gas-phase dissociative electron attachment e⁻ + GeMe3(OAc) → GeMe3⁻ + OAc; PBE0-D3(BJ)//ωB97X-D3(BJ) (remark: not checked against measurements); thermochemical threshold at 0 K 3.12 eV
the gas-phase dissociative electron attachment e⁻ + AlHEt2 → AlEt2⁻ + H; r2SCAN-D4//ωB97X-D3(BJ) (remark: not checked against measurements); thermochemical threshold at 0 K 2.59 eV
reaction V(SH)2(g) + e⁻ → V(SH)⁺(g) + SH(g) + 2e⁻; ωB97M-V//ωB97X-D3(BJ) (remark: not checked against measurements); thermochemical threshold at 0 K 10.43 eV
the gas-phase ion-pair formation e⁻ + OSiMe3 → Si(O)Me2⁺ + CH3⁻ + e⁻, parent molecule: trimethylsiloxyl radical; PBE0-D3(BJ)//ωB97X-D3(BJ) (remark: not checked against measurements); thermochemical threshold at 0 K 10.53 eV
reaction Rh(CO)(NH3)(g) + e⁻ → Rh(NH3)⁻(g) + CO⁺(g) + e⁻; CCSD(T)//ωB97X-D3(BJ) (remark: not checked against measurements); thermochemical threshold at 0 K 16.38 eV
electron-impact dissociative attachment of VO2F gas forming VOF and O⁻; B2GP-PLYP-D3(BJ)//ωB97X-D3(BJ) (remark: not checked against measurements); thermochemical threshold at 0 K 4.82 eV
gas-phase dissociative ionization e⁻ + nPrNH2 → C2H5⁺ + CH2NH2 + 2 e⁻, parent molecule: propylamine; r2SCAN-D4//ωB97X-D3(BJ); thermochemical threshold at 0 K 11.32 eV
the gas-phase dissociative ionization e⁻ + SnF3Br → SnF2Br⁺ + F + 2 e⁻; ωB97M-V//ωB97X-D3(BJ) (remark: not checked against measurements); thermochemical threshold at 0 K 13.84 eV